Formula  Symmetry  System  Theory  Remark  Surface energy σ [J m-2]
Ti2NiAu  P4mm  (110) surface, 8.9 Å film  HISS  doubtful: it includes the strain energy of another functional's geometry  1.71
Ni7Cu2  P-62m  (10-10) surface, 17.6 Å film  MACE-MPA-0 (machine-learned potential)  -  1.97
Mg4TiPt5  No. 123  (110) surface, film thickness 8.3 Å  r²SCAN+SOC  doubtful: it includes the strain energy of another functional's geometry  1.58
Cd3ZnS2Te2  No. 156  (11-20) surface, film thickness 8.5 Å  HSE06  -  0.21